## X2-scandium oxyorthosilicate [C2/c, monoclinic], -0.75% (001) biaxial strain
GW (G0W0 from r2SCAN) results
calculated lowest direct band-gap energy E_dir: 7.305 eV

## NbCu3Al2 [P63/mmc, hexagonal]
SevenNet-0 (machine-learned potential) results
Hill-averaged shear modulus GH: 16.42 GPa
Hill Young's modulus EH: 47.42 GPa
single-crystal elastic constant C11: 191.5 GPa
single-crystal elastic constant C12: 137.9 GPa
single-crystal elastic constant C13: 108.6 GPa
single-crystal elastic constant C33: 173.4 GPa

## BiVCl6 [R-3, rhombohedral], uniaxial [0001] strain of -2%
r2SCAN results
magnetic moment: 0.2 μB per atom

## KBaAs [F-43m, cubic]
SOGGA results
calculated lowest direct band-gap energy E_dir: 1.234 eV

## Al8As3Sb5 [R3m, rhombohedral], at a pressure of 8 GPa
MVS results
calculated lowest direct band-gap energy E_dir: 1.603 eV

## CrNi6Sn [P4/mmm, tetragonal], uniaxial [001] strain of +2%
PBEsol results
average volume per atom: 12 Å³ per atom

## Ga2SeSTe [Cc, monoclinic], [010]–[001] shear strain: +3%
B1WC results
calculated E_gap: 2.7 eV

## YAgCuGa [F-43m, cubic]
r2SCAN results
formation energy from the elements: -0.3 eV/atom

## fcc argon [Fm-3m, cubic]
rVV10 results
Hill-averaged shear modulus GH: 2.34 GPa
Hill Young's modulus EH: 6.01 GPa
single-crystal elastic constant C11: 6.34 GPa
single-crystal elastic constant C12: 3.79 GPa
single-crystal elastic constant C44: 3.51 GPa
experiment: shear modulus = 1 GPa (solid, 76.8 K, Hill average of single-crystal elastic constants), Young's modulus = 2.6 GPa (solid, 76.8 K, Hill average of single-crystal elastic constants), C11 = 2.33 GPa (fcc, single crystal, 82 K, Brillouin scattering), C12 = 1.37 GPa (solid, single crystal, 80 K), C44 = 1.12 GPa (solid, single crystal, 82.3 K, Brillouin scattering)

## C2HCl5 [Pnma, orthorhombic], at a pressure of 0.5 GPa
HSE06+D3 results
lattice constant a: 10.45 Å
cell length b: 10.57 Å
lattice parameter c: 6.174 Å
theoretical density: 1.972 g/cc
average distance from each atom to its closest neighbor: 1.562 Å
minimum first-shell distance around C: 1.089 Å

## Au3Mg [I4/mmm, tetragonal], uniaxial [001] strain of +2%
EAM (force field) results
strain energy: 0.897 meV/atom
uniaxial stress (tension positive): 0.858 GPa

## NaScSSe [R3m, rhombohedral], keeping the NaYSSe lattice
HSE06 results
calculated E_gap: 2.7 eV